crystal & symmetry & system & theory & remark & lowest principal value of the elastic dipole (positive if it expands the crystal) (charge 0) [eV] & middle principal value of the elastic dipole (positive if it expands the crystal) (charge 0) [eV] & highest principal value of the elastic dipole (positive if it expands the crystal) (charge 0) [eV] \\
\hline
monoclinic HfO2 & P21/c & Y on Hf's site next to interstitial Li, in its lowest form at each charge & hybrid DFT (HSE06) & not checked against measurements & 7.2 & 10.2 & 18.8 \\